Crystal & Symmetry & System & Theory & Remark & Classical barrier for electron capture at charge state +1 (configuration-coordinate diagram) [eV] & non-radiative electron-capture barrier by Marcus theory, starting from charge state +1 [eV] \\
\hline
o-hafnium oxide & Pca21, orthorhombic & O-site vacancy, 4-fold Hf-coordinated O site, mean distance 2.18 Å, total magnetic moment 1 μB for q = +1 and 0 μB for q = 0, metastable configuration for q = +1 & DD-r²SCAN & such barriers missed their lab check, and real ones can be far lower & 0.65 & 0.53 \\